amorphous InGaZnO4 of low density (4.75 g/cm³), O atom (neighbours Ga at 1.88 Å (which has 4 O), Ga at 1.91 Å (4 O), In at 2.29 Å (5 O); 2.28 Å from the defect) at an O vacancy (charge +2; the missing O was bonded to 2 In and 1 Ga; nearest metals In at 1.9 Å, In at 2.5 Å, Ga at 2.7 Å, Ga at 3.4 Å and In at 3.8 Å) by HSE06 on r2SCAN geometries (remark: such values missed their lab check; a learned potential made the glass) => ¹⁷O quadrupolar coupling constant C_Q 6.92 MHz, η$_{Q}$ 0.55
amorphous ternary oxide containing indium and gallium in a mole ratio of 3 to 1, O atom (bonded to 3 In; 3.36 Å from the defect) at interstitial H (charge -1; as H on metal; nearest metals In at 1.9 Å, In at 2.0 Å, In at 3.2 Å, In at 3.4 Å and In at 3.5 Å) by r²SCAN (remark: such values missed their lab check; a learned potential made the glass; usually not the lowest form at this charge) => ¹⁷O quadrupolar coupling constant C_Q 5.09 MHz, η$_{Q}$ 0.45
amorphous In-Ga-Zn oxide (In:Ga:Zn = 1:2:1), O atom (of a hydroxyl; neighbours Ga at 2.15 Å (which has 5 O), In at 2.19 Å (6 O), In at 2.27 Å (3 O); H at 0.969 Å; 0.97 Å from the defect) at interstitial H (charge -1; as a hydroxyl; nearest metals In at 2.6 Å, Ga at 2.6 Å, In at 2.6 Å, Ga at 2.9 Å and Ga at 3.3 Å) by HSE06 on r2SCAN geometries (remark: such values missed their lab check; a learned potential made the glass; metals trap two of the electrons, and in HSE06 such forms are almost never as stable as charge +1; includes a lasting rearrangement of the glass) => ¹⁷O quadrupolar coupling constant C_Q -5.75 MHz, η$_{Q}$ 0.26
amorphous In-Ga-Zn oxide (In:Ga:Zn = 1:1:2), O atom (bonded to 1 In and 2 Zn at 1.83 to 2.04 Å), defect-free, quenched sample 4 by r²SCAN (remark: such values missed their lab check; a learned potential made the glass) => ¹⁷O quadrupolar coupling constant C_Q 2.91 MHz, η$_{Q}$ 0.71
amorphous indium gallium zinc oxide with an atomic ratio of In:Ga:Zn = 3:1:1, O atom (bonded to 3 In and 1 Ga at 2.00 to 2.34 Å), pristine, quenched model 4 by r2SCAN with semicore states (remark: such values missed their lab check; a learned potential made the glass; the sign means little, as η is near 1) => ¹⁷O quadrupolar coupling constant C_Q -1.08 MHz
amorphous indium gallium zinc oxide with an atomic ratio of In:Ga:Zn = 1:1:4, O atom (bonded to 1 In and 3 Zn; 3.58 Å from the defect) at interstitial H (charge +1; as a hydroxyl; nearest metals Zn at 2.4 Å, Zn at 2.4 Å, Zn at 2.5 Å, Zn at 2.7 Å and Zn at 2.8 Å) by HSE06 on r2SCAN geometries (remark: such values missed their lab check; a learned potential made the glass) => ¹⁷O quadrupolar coupling constant C_Q 3.14 MHz
amorphous In-Ga-Zn oxide (In:Ga:Zn = 4:2:3), O atom (bonded to 2 In and 1 Ga; 3.31 Å from the defect) at an O vacancy holding one H (charge +1; as H on metal; the missing O was bonded to 2 In and 2 Ga; nearest metals Ga at 1.8 Å, Ga at 2.1 Å, In at 2.5 Å, In at 2.5 Å and Zn at 3.2 Å) by LAK on r2SCAN geometries (remark: such values missed their lab check; a learned potential made the glass) => ¹⁷O quadrupolar coupling constant C_Q 4.72 MHz
amorphous indium gallium zinc oxide with an atomic ratio of In:Ga:Zn = 2:1:1, O atom (neighbours Zn at 1.89 Å (which has 5 O), Zn at 2.06 Å (5 O), In at 2.14 Å (5 O), In at 2.47 Å (5 O); 2.85 Å from the defect) at interstitial H (charge -1; as H on metal; nearest metals In at 1.8 Å, In at 1.9 Å, Ga at 2.8 Å, In at 3.4 Å and Ga at 3.5 Å) by r²SCAN (remark: such values missed their lab check; a learned potential made the glass; usually not the lowest form at this charge) => ¹⁷O quadrupolar coupling constant C_Q 2.20 MHz, η$_{Q}$ 0.38
amorphous In-Ga-Zn oxide (In:Ga:Zn = 1:3:2), O atom (bonded to 2 Ga and 1 Zn at 1.82 to 2.00 Å) (the higher in coupling of 2 such), defect-free, quenched sample 7 by r2SCAN with semicore states (remark: such values missed their lab check; a learned potential made the glass) => ¹⁷O quadrupolar coupling constant C_Q 5.67 MHz
amorphous ternary oxide containing indium and gallium in a mole ratio of 1 to 5, O atom (bonded to 3 Ga; 2.64 Å from the defect) at interstitial H (charge -1; as H on metal; nearest metals Ga at 1.6 Å, Ga at 2.0 Å, Ga at 2.4 Å, In at 3.1 Å and Ga at 3.2 Å) by LAK on r2SCAN geometries (remark: such values missed their lab check; a learned potential made the glass; usually not the lowest form at this charge) => ¹⁷O quadrupolar coupling constant C_Q 4.39 MHz